tetragonal FrNa₂AsS₄ (I-42m); SCAN; E_form: -0.96 eV atom⁻¹
hexagonal Zr₄GaSnC₂ (P-6m2); PET-OMAD-S (machine-learned potential); E_form: -0.85 eV atom⁻¹
AuCu2SbS4 (I-42m); r²SCAN+SOC (remark: doubtful: it includes the strain energy of another functional's geometry); E_form: -0.20 eV atom⁻¹
tetragonal MnCo₂Ga₃ (P4/mmm); GGA-PBEsol; E_form: -0.26 eV atom⁻¹